Computed values

According to HSE06, Sc5GeS5 (#12) has a formation enthalpy of -1.94 eV/atom.
At the SevenNet-0 (machine-learned potential) level, Pt5Fe (#189) shows a bulk modulus B_0 of 249 GPa.
At the r²SCAN level, ZnHgPb8Se8Te2 (Amm2) shows a formation enthalpy of -0.52 eV/atom.
According to r²SCAN, a neutral Al antisite on the Pd site in AlPdSr2 (#160) (28-atom supercell, referenced to the pure elements) has a formation enthalpy of 1.19 eV.
At the GGA-PBEsol level, the neutral Pd vacancy (site 3 of 5) in ZnPd14Sc (#123) (32-atom supercell, referenced to the pure elements) shows a formation enthalpy of 1.65 eV.
According to GGA-PBEsol, the neutral Nb vacancy in Ga6NbTi (#123) (32-atom supercell, referenced to the pure elements) has a formation enthalpy of 1.78 eV.
According to revTPSS, a two-dimensional crystal of SiAsS (#2) (layer count 1) (remark: doubtful: it includes the strain energy of another functional's geometry) has a formation enthalpy of -0.34 eV/atom.
At the r²SCAN level, GaCuTe2 (#156) shows a calculated energy band gap of 0.00 eV. Experimentally, GaCuTe2 (chalcopyrite, I-42d) has a band gap of 1.18 eV.